Computed values

Calculations on the reaction Ru(dmbd)(CO)3 → Ru(CO)3* + dmbd* (Ru(dmbd)(CO)3 = tricarbonyl(2,3-dimethylbutadiene)ruthenium) at a full inhibitor layer of pyridine (bound by pyridine → C5H4N* + ½ H2; 4.5 per nm²) on clean TiN(100) surface (at a gas pressure of 10 Pa, in a 1.78 nm² simulation cell) with transition-state theory on rev-vdW-DF2//r2SCAN+rVV10 (remark: not checked against measurements; from a constrained structure, not a true saddle; with estimated vibrations) yield a log10 of the reactive sticking coefficient at 250 °C of -64.1.